Computed values

At the revTPSS level, rhombohedral KBa2O6I (space group R-3, No. 148) shows a strong-absorption onset (α = 10 μm⁻¹) of 5.075 eV, a R(589 nm) of 10.39 %, a 589 nm refractive index of 1.952, a 589 nm extinction coefficient of 0.000, a 193 nm refractive index of 2.382 and a 193 nm extinction coefficient of 0.420. According to HSE06 hybrid DFT, rhombohedral Co2CrGaO6 (space group R3, No. 146) (+1.6% (0001) biaxial strain, out-of-plane dimension fixed) has a strong-absorption onset (α = 10 μm⁻¹) of 2.966 eV, a R(589 nm) of 29.98 %, a 589 nm refractive index of 3.420, a 589 nm extinction coefficient of 0.000, a 193 nm refractive index of 2.255 and a 193 nm extinction coefficient of 1.244. According to rev-vdW-DF2, monoclinic W3Se3S2Te (space group Cm, No. 8) has a strong-absorption onset (α = 10 μm⁻¹) of 1.744 eV, a R(589 nm) of 44.17 %, a 589 nm refractive index of 4.748, a 589 nm extinction coefficient of 0.989, a 193 nm refractive index of 1.774 and a 193 nm extinction coefficient of 2.376. According to HSE06 hybrid DFT, CsVBr6 (space group F-43m) has a strong-absorption onset (α = 10 μm⁻¹) of 1.912 eV, a 193 nm refractive index of 0.575 and a 193 nm extinction coefficient of 0.797. At the PBE0 level, trigonal PoBiBr (space group P3m1, No. 156) (uniaxial strain ε = +3% along [11-20]) shows a strong-absorption onset (α = 10 μm⁻¹) of 2.459 eV, a R(589 nm) of 34.34 %, a 589 nm refractive index of 3.826, a 589 nm extinction coefficient of 0.135, a 193 nm refractive index of 0.537 and a 193 nm extinction coefficient of 1.949. At the r2SCAN meta-GGA level, Ba4GaTaO8 (space group Cmmm) shows a strong-absorption onset (α = 10 μm⁻¹) of 4.656 eV, a R(589 nm) of 12.96 %, a 589 nm refractive index of 2.125, a 589 nm extinction coefficient of 0.000, a 193 nm refractive index of 2.300 and a 193 nm extinction coefficient of 1.232. According to B3LYP, cubic antiperovskite Ca3GeO (space group Pm-3m) (at 3 GPa) has a strong-absorption onset (α = 10 μm⁻¹) of 1.426 eV, a R(589 nm) of 33.59 %, a 589 nm refractive index of 3.344, a 589 nm extinction coefficient of 1.128, a 193 nm refractive index of 1.097 and a 193 nm extinction coefficient of 1.917. According to r2SCAN meta-GGA, trigonal AlB2N2As (space group P3m1, No. 156) has a strong-absorption onset (α = 10 μm⁻¹) of 3.656 eV, a R(589 nm) of 20.99 %, a 589 nm refractive index of 2.691, a 589 nm extinction coefficient of 0.031, a 193 nm refractive index of 3.149 and a 193 nm extinction coefficient of 1.125. At the DSH level, orthorhombic ScCl3 (space group Pmmn, No. 59) (lattice parameters set to YCl3 values) shows a strong-absorption onset (α = 10 μm⁻¹) of 6.928 eV, a R(589 nm) of 7.240 %, a 589 nm refractive index of 1.736, a 589 nm extinction coefficient of 0.000, a 193 nm refractive index of 2.156 and a 193 nm extinction coefficient of 0.005. According to HSE06 hybrid DFT, hexagonal LiO (space group P6_3/mmc, No. 194) (uniaxial strain ε = +1.5% along [1-100]) has a strong-absorption onset (α = 10 μm⁻¹) of 6.987 eV, a R(589 nm) of 5.532 %, a 589 nm refractive index of 1.615, a 589 nm extinction coefficient of 0.000, a 193 nm refractive index of 1.783 and a 193 nm extinction coefficient of 0.106. At the GGA-PBEsol level, MgTe (space group Fm-3m) (+1% uniaxial strain along [001]) shows a strong-absorption onset (α = 10 μm⁻¹) of 2.442 eV, a R(589 nm) of 33.62 %, a 589 nm refractive index of 3.759, a 589 nm extinction coefficient of 0.015, a 193 nm refractive index of 1.140 and a 193 nm extinction coefficient of 2.696. According to r2SCAN meta-GGA, BeCaO2 (space group I-42d) (+0.5% biaxial strain in the (001) plane) has a strong-absorption onset (α = 10 μm⁻¹) of 6.213 eV, a R(589 nm) of 9.220 %, a 589 nm refractive index of 1.872, a 589 nm extinction coefficient of 0.000, a 193 nm refractive index of 2.585 and a 193 nm extinction coefficient of 0.345. According to SCAN0, CO (space group Pnma) (at 0.5 GPa) has a strong-absorption onset (α = 10 μm⁻¹) of 8.725 eV and a 589 nm extinction coefficient of 0.000. At the r2SCAN meta-GGA level, Ga2SiO5 (space group Cmcm) shows a strong-absorption onset (α = 10 μm⁻¹) of 5.455 eV, a R(589 nm) of 8.861 %, a 589 nm refractive index of 1.848, a 589 nm extinction coefficient of 0.000, a 193 nm refractive index of 2.136 and a 193 nm extinction coefficient of 0.291. At the v2-sregTM level, Cs4BiSbO5 (space group Cm) shows a strong-absorption onset (α = 10 μm⁻¹) of 2.926 eV, a R(589 nm) of 12.24 %, a 589 nm refractive index of 2.076, a 589 nm extinction coefficient of 0.000, a 193 nm refractive index of 1.942 and a 193 nm extinction coefficient of 0.753. According to HSE06+D3(BJ), monoclinic HfPt2Se6 (space group C2/m, No. 12) has a strong-absorption onset (α = 10 μm⁻¹) of 1.862 eV, a R(589 nm) of 42.43 %, a 589 nm refractive index of 4.377, a 193 nm refractive index of 2.118 and a 193 nm extinction coefficient of 1.492.